Simulation summary

DD-PBE0 on HSE06 geometries predicts that the O_i–W_Hf pair in hafnium zirconate (Pc, monoclinic) (polar orthorhombic phase, Hf and Zr in alternate (001) planes, charge +1, spin 1/2, about C1 symmetry, nucleus: W with 7 O at 1.91 to 2.10 Å, part of the defect, 1.95 Å from the atom with the most spin) (remark: transition-metal guests' couplings missed their lab check; this charge is never the stable one; the PAW potential made test molecules' isotropic parts too large; the isotropic part lacks core polarization) has a ¹⁸³W isotropic hyperfine coupling constant of -30.0 MHz.
HSE06 gives the O_i–W_Hf pair in baddeleyite-type hafnium dioxide (charge +1, spin 1/2, about C1 symmetry, nucleus: W with 7 O at 1.87 to 2.29 Å, part of the defect, 3.72 Å from the atom with the most spin) (remark: transition-metal guests' couplings missed their lab check; this charge is never the stable one; the PAW potential made test molecules' isotropic parts too large; the isotropic part lacks core polarization; in a test radical the isotropic part was over 25% off the all-electron value) a ¹⁸³W isotropic hyperfine coupling constant of -0.74 MHz.